Crystal & Case & Method & Remark & Shortest bond of La (at its best place at the wall) [Å] & Bader charge of La (at its best place at the wall) [e] & Shortest bond of La (in its preferred domain) [Å] & Bader charge of La (in its preferred domain) [e] \\
\hline
(La_Hf, V_O) defect pair at the 180° domain wall parallel to (100) in the polar orthorhombic Pca2₁ phase of Hf0.5Zr0.5O2 & with the tetragonal pattern reversed and the polar layers in register, cations ordered in planes that alternate along c, charge +1, defect at (0, 0, 0) and (0.25, -0.25, 0.25) of the non-polar parent's cell, 3-fold O site, one defect per 51 Å² of wall & r²SCAN+rVV10 & the defect changes its form as the wall passes & 2.21 & 2.14 & 2.18 & 2.10 \\